Computed values

Formula	Space group	System	Method	Theoretical widest DOS gap near the Fermi level E_F [eV]	Theoretical HOMO-LUMO gap [eV]
triclinic In10Al4SiSb13	P1, No. 1	-	HSE06	0.730	0.000
monoclinic InSbS	C2/m, No. 12	Te_S, site fraction 1/12	PBEsol+D3(BJ)	0.847	0.847
thoreaulite (Ta2SnO6)	-	-	HSE06	3.077	3.077
monoclinic Ga5Al3N7P	Cm, No. 8	-	DD-PBE0	1.204	1.204